{"compound": "gaseous OEt", "system": "name: ethoxyl radical", "method": "PBE0-D3(BJ)//ωB97X-D3(BJ)", "remark": "not checked against measurements", "vertical detachment energy (VDE) of the anion [eV]": 1.62}
{"compound": "gaseous CHFCl2", "system": "name: dichlorofluoromethane", "method": "ωB97M-V//ωB97X-D3(BJ)", "remark": "not checked against measurements; spin-contaminated; not a one-electron transition, so may not be a spectrum's first strong band", "VDE of the anionic complex of weakly interacting fragments [eV]": 4.08}
{"compound": "gaseous AlMe3(SMe2)", "system": "name: (dimethyl sulfide)trimethylaluminium", "method": "ωB97M-V//ωB97X-D3(BJ)", "remark": "not checked against measurements; spin-contaminated", "VDE of the anionic complex of weakly interacting fragments [eV]": 3.67}
{"compound": "gaseous SiH2(NHMe2)", "system": "name: (dimethylamine)dihydridosilicon", "method": "r²SCAN-D4//ωB97X-D3(BJ)", "remark": "not checked against measurements; the ion is at best metastable", "VDE of the anionic complex of weakly interacting fragments [eV]": 1.69}
{"compound": "gaseous SeCl(SH)", "system": "name: chloro(sulfanyl)selenium", "method": "CCSD(T)//ωB97X-D3(BJ)", "remark": "not checked against measurements; spin-contaminated", "vertical detachment energy (VDE) of the anion [eV]": 3.29}
{"compound": "gaseous RuCl3Br", "system": "name: bromotrichlororuthenium", "method": "PBE0-D3(BJ)//ωB97X-D3(BJ)", "remark": "not checked against measurements", "vertical detachment energy (VDE) of the anion [eV]": 4.53}
{"compound": "gaseous TiF(NH3)", "system": "name: amminefluorotitanium", "method": "PBE0-D3(BJ)//ωB97X-D3(BJ)", "remark": "not checked against measurements", "vertical detachment energy (VDE) of the anion [eV]": 0.50}
{"compound": "gaseous BCl3(NMe3)", "system": "name: trichloro(trimethylamine)boron", "method": "ωB97M-V//ωB97X-D3(BJ)", "remark": "not checked against measurements; the ion is at best metastable", "VDE of the anionic complex of weakly interacting fragments [eV]": 1.76}
{"compound": "gaseous SnO2", "system": "name: tin dioxide", "method": "ωB97M-V//ωB97X-D3(BJ)", "remark": "not checked against measurements; spin-contaminated", "vertical detachment energy (VDE) of the anion [eV]": 3.17}
{"compound": "gaseous Mo(O)EtCl", "system": "name: chloro(ethyl)oxomolybdenum", "method": "B2GP-PLYP-D3(BJ)//ωB97X-D3(BJ)", "remark": "not checked against measurements", "vertical detachment energy of the isomerized anion [eV]": 2.26}
{"compound": "gaseous ZnO", "system": "name: zinc monoxide", "method": "ωB97M-V//ωB97X-D3(BJ)", "remark": "not checked against measurements", "vertical detachment energy (VDE) of the anion [eV]": 2.15}
{"compound": "gaseous SnMe3(OSiH3)", "system": "name: trimethyl(siloxo)tin", "method": "ωB97M-V//ωB97X-D3(BJ)", "remark": "not checked against measurements; the ion is at best metastable", "vertical detachment energy (VDE) of the anion [eV]": 1.73}
{"compound": "gaseous Ni(OAc)2", "system": "name: bis(acetato)nickel", "method": "ωB97M-V//ωB97X-D3(BJ)", "remark": "not checked against measurements", "vertical detachment energy (VDE) of the anion [eV]": 2.01}
{"compound": "gaseous SnMe2I2", "system": "name: diiododimethyltin", "method": "PBE0-D3(BJ)//ωB97X-D3(BJ)", "remark": "not checked against measurements; probably a little low, as the bonds to iodine come out too short", "vertical detachment energy (VDE) of the anion [eV]": 2.61}
{"compound": "gaseous Et2S2", "system": "name: diethyl disulfide", "method": "ωB97M-V//ωB97X-D3(BJ)", "remark": "not checked against measurements", "vertical detachment energy (VDE) of the anion [eV]": 1.90}
{"compound": "gaseous MoOCl(NMe2)", "system": "name: chloro(dimethylamido)oxomolybdenum", "method": "CCSD(T)//ωB97X-D3(BJ)", "remark": "not checked against measurements", "vertical detachment energy (VDE) of the anion [eV]": 1.52}